compound & symmetry & system & method & remark & result \\
\hline
GaSc5N6 & C2/m & - & GGA-PBE & - & direction-averaged hole mass mh (harmonic mean) 0.469 m_e \\
Zn3SeTe2 & I-4m2 & ε_[001] = -1.2%, uniaxial & rev-vdW-DF2 & - & direction-averaged hole mass mh (harmonic mean) 0.183 m_e \\
ZrPbO2Se & P4/mmm & under 6 GPa pressure & GGA-PBEsol & - & direction-averaged hole mass mh (harmonic mean) 0.160 m_e \\
AgNaTe & P4/nmm & - & DFT-LDA & - & direction-averaged hole mass mh (harmonic mean) 0.145 m_e; Hill-averaged shear modulus GH 13.93 GPa; Young's modulus E in the Hill approximation 37.27 GPa; stiffness matrix element C11 73.57 GPa; stiffness matrix element C12 15.03 GPa \\
MoWO6 & P4cc & ε_biax = +2% in the (110) plane & revPBE & doubtful: the gap is so narrow that the bands may be inverted & direction-averaged hole mass mh (harmonic mean) 2.559 m_e \\
SnSSe & - & isolated sheet, -1.6% in-plane biaxial strain & GGA-PBEsol & - & direction-averaged hole mass mh (harmonic mean) 0.316 m_e; strain energy per atom 6.292 meV atom⁻¹; mean in-plane 2D stress (positive = tensile) -1.508 N/m \\
Ta2LiCsO6 & Fm-3m & - & r²SCAN & doubtful & direction-averaged hole mass mh (harmonic mean) 1.547 m_e \\
Sc2InN3 & P3m1 & lattice fixed to that of InGa2N3 & GGA-PBEsol & doubtful & direction-averaged hole mass mh (harmonic mean) 0.694 m_e \\